Formula & Symmetry & Case & Functional & Remark & Result \\
\hline
Mg5TaO6 & No. 12 & - & LDA & doubtful: a missing or small moment may come from starting with too little spin, or none & E_f -2.72 eV/atom \\
In4GaAs2Bi3 & No. 160 & - & PBEsol & - & E_f 0.00 eV/atom \\
Pb6SSe4Te & No. 156 & - & PBEsol & - & Voigt–Reuss–Hill shear modulus 29.84 GPa; Hill Young's modulus E_H 75.33 GPa; elastic modulus C11 90.94 GPa; elastic modulus C12 26.56 GPa; elastic modulus C13 41.29 GPa \\
Al6AsSb5 & No. 156 & - & PBEsol+SOC & doubtful: it includes the strain energy of another functional's geometry & E_f -0.14 eV/atom \\
Sc2SbBi & No. 194 & - & HSE06 & - & density of states N(E) averaged over approximately E_F ± 0.2 eV 0.143 states/eV per atom; Voigt–Reuss–Hill shear modulus 40.67 GPa; Hill Young's modulus E_H 101.8 GPa; elastic modulus C11 109.5 GPa; elastic modulus C12 42.03 GPa; elastic modulus C13 49.02 GPa \\
TaRuAgNi & No. 47 & - & BEEF-vdW & - & mean atomic volume 14.9 Å3/atom \\
NbCo3Si4 & R3 & - & GFN1-xTB (tight binding) & - & mean atomic volume 12.8 Å3/atom \\
TiRhAl & No. 194 & - & LDA & doubtful: it includes the strain energy of another functional's geometry & E_f -0.80 eV/atom \\
RbTlPb2Cl6 & No. 146 & - & PET-MAD-S 1.6 (machine-learned potential) & - & E_f -1.54 eV/atom \\
RuPt3 & No. 139 & in the RuIr3 lattice & r2SCAN & - & phonon resistivity ρ_ph perpendicular to c at T = 300 K 6.706 μΩ cm; phonon-limited electrical resistivity ρ_c at 300 K 13.85 μΩ cm; electron-phonon mass enhancement parameter λ 0.311; mean free path of electrons at 300 K 7.875 nm \\
CsLuS2 & No. 166 & - & SevenNet-0+D3(BJ) (machine-learned potential) & - & mean atomic volume 27.2 Å3/atom \\
HfAl2 & No. 191 & - & r2SCAN & without LO-TO splitting & highest-frequency Γ mode without LO–TO splitting 415 cm⁻¹ \\
ThTeF2 & No. 59 & - & PBEsol & doubtful & ε(0) 22.3 \\
KRbTl2O2 & Cm & -2.4% biaxial strain in the (010) plane, other dimensions held & TPSSh & - & theoretical minimum direct band gap 2.446 eV \\
TiSiC2 & P63mc & - & PET-OMAD-S+D3(BJ) (machine-learned potential) & - & mean atomic volume 11.4 Å3/atom \\
Zr3ZnC & Pm-3m & - & PET-MAD-S 1.6 (machine-learned potential) & without LO-TO splitting & highest-frequency Γ mode without LO–TO splitting 591 cm⁻¹ \\
InAl4P4As & R3m & - & AM05 & - & theoretical minimum direct band gap 2.021 eV \\
CsBeAs & No. 129 & - & vdW-DF3-opt1 & - & average electron effective mass 0.47 mₑ \\
NaCl-type ScS & - & - & PET-OMAD-S (machine-learned potential) & - & Voigt–Reuss–Hill shear modulus 58.34 GPa; Hill Young's modulus E_H 147.7 GPa; elastic modulus C11 267.6 GPa; elastic modulus C12 23.76 GPa; elastic modulus C44 33.85 GPa; Hill-averaged Poisson ratio 0.266 \\
GaAlS3 & Cc & - & PBEsol & - & Voigt–Reuss–Hill shear modulus 24.20 GPa; Hill Young's modulus E_H 58.76 GPa; Hill-averaged Poisson ratio 0.214; longitudinal sound velocity v_l (polycrystalline) 4.702 km/s; aggregate shear-wave velocity V_S 2.836 km/s; Debye temperature from elastic constants 336.8 K \\
TiRhPt & No. 194 & - & HSE06 & - & mean atomic volume 14.6 Å3/atom \\
CdHg3Te4 & Amm2 & - & BEEF-vdW & - & theoretical electronic band gap 0.00 eV \\
Ti2NbV2Fe & No. 12 & -4.5% biaxial (100) strain at constant perpendicular cell length & PBEsol & without LO-TO splitting & highest-frequency Γ mode without LO–TO splitting 451 cm⁻¹ \\
InGa3P2As2 & No. 160 & strained +1.12% in shear between [0001] and [1-100] & HSE06 & - & mean nearest-neighbour distance 2.433 angstrom; shortest P–neighbor distance in the first coordination shell 2.370 angstrom; d_max from P to its first coordination shell 2.549 angstrom \\